r2SCAN+rVV10 predicts that Cl2InK (space group Fm-3m, No. 225) has a formation energy from the elements of -1.59 eV per atom.
DFT (r2SCAN) predicts that KSbTe2 (space group R-3m, No. 166) has a formation energy from the elements of -0.62 eV per atom.